Calculated properties

Calculations on MoO2Br2 + Ga(CH3)3 → MoO2(CH3)Br + Ga(CH3)2Br (gas-phase ligand exchange) with ωB97M-V//ωB97X-D3(BJ) (remark: not checked against measurements) yield a ΔH‡(298 K) relative to separated reactants on the singlet surface of 2.1 kJ mol⁻¹.
Calculations on SnH2Cl2 + BH3 → SnH3Cl + BH2Cl (gas-phase ligand exchange) with PBE0-D3(BJ)//ωB97X-D3(BJ) (remark: not checked against measurements) yield a ΔH‡(298 K) relative to separated reactants on the singlet surface of -16.2 kJ mol⁻¹.
Calculations on the gas-phase proton-transfer reaction SiH2Cl2 + PH3 → PH2SiH2Cl + HCl with PW6B95-D3(BJ)//ωB97X-D3(BJ) (remark: the same calculation in ωB97M-V missed its lab check on activation energies) yield a ΔH‡(298 K) relative to separated reactants on the singlet surface of 142.3 kJ mol⁻¹.
With r²SCAN-D4//ωB97X-D3(BJ), we obtain for the gas-phase proton-transfer reaction Ga(C2H5)2Cl + HCl → Ga(C2H5)Cl2 + C2H6 (remark: the same calculation in ωB97M-V missed its lab check on activation energies) a ΔH‡(298 K) relative to separated reactants on the singlet surface of 11.7 kJ mol⁻¹.
Calculations on RuH3(O)F + SiH4 → RuH4(O) + SiH3F (gas-phase ligand exchange) with CCSD(T)//ωB97X-D3(BJ) (remark: not checked against measurements; a species has a lower, rearranged form; its basis overbinds saddles with such heavy atoms, so the barrier is probably too low) yield a ΔH‡(298 K) relative to separated reactants on the singlet surface of -0.3 kJ mol⁻¹.
With r²SCAN-D4//ωB97X-D3(BJ), we obtain for the gas-phase ligand exchange MoH2(EtCp)2 + SiH2Cl2 → MoH(EtCp)2Cl + SiH3Cl (remark: not checked against measurements) a ΔH‡(298 K) relative to separated reactants on the singlet surface of 114.1 kJ mol⁻¹.